First-principles data

amorphous SiO2 between TiN(001) electrodes with 1.7 more O per nm², Si atom (bonded to 3 O at 1.66 to 1.74 Å and 1 Ti at 2.78 Å; 1.2 Å from the defect's centre; 2.6 Å into the amorphous SiO2 from the electrode's outer plane) at an O vacancy (1.9 Å into the amorphous SiO2 from the electrode's outer plane) in a stack by LAK ΔSCF on r²SCAN geometries (remark: atoms' shifts narrowly missed their lab check; one small model of the interface; the oxide's binding energies are probably too high) -> Fermi-level-referenced Si 2p binding energy (calibrated with one measured line) 101.71 eV